Computed values

| Compound | System | Method | Si–C distance (bond formed in the reaction) [Å] | Si-C MBO (bond formed on reaction) |
|---|---|---|---|---|
| the product complex of the gas-phase silylation AlH(CH3)2 + Si2Cl6 → AlH(SiCl3)(CH3) + SiCl3CH3 | singlet | ωB97X-D3(BJ) | 1.83 | 1.21 |